Simulation summary

At the hybrid DFT (HSE06) level, Rb₂MgHgF₆ (space group Fm-3m, cubic) shows a theoretical smallest direct gap of 5.15 eV, a theoretical E_g^SOC of 5.04 eV and a theoretical E_g^dir (with SOC) of 5.04 eV.
According to hybrid DFT (HSE06), RbCeTe₄ (space group P4/nbm, tetragonal) has a theoretical smallest direct gap of 1.21 eV.
According to hybrid DFT (HSE06), YbCu2Mo3O12 (space group P21/m) has a theoretical smallest direct gap of 0.57 eV.
According to hybrid DFT (HSE06), C₁₅H₂₀N₂O₃ (space group Cc, monoclinic) has a theoretical smallest direct gap of 4.54 eV and a theoretical E_g^SOC of 4.54 eV.